DFT results

| Crystal | Case | Method | Shortest silver-silicon distance [angstrom] | Shortest silver-nickel distance [angstrom] | Silver solute charge by Bader partitioning [e] | Normal expansion relative to the clean grain boundary [angstrom] |
|---|---|---|---|---|---|---|
| silver substituted for nickel at the (110) twin boundary in MnP-structured NiSi | 2.94 solute atoms per nm² | DFT-r2SCAN | 2.45 | 2.66 | -0.32 | 0.21 |